Computed values

formula & symmetry & functional & remark & result \\
\hline
rock-salt chromium nitride(211) surface & Fm-3m, cubic & r2SCAN & may be polar & surface energy 3.11 J/m² \\
rock-salt manganese(II) oxide(100) surface & Fm-3m, cubic & r2SCAN & - & ionization energy 3.88 eV \\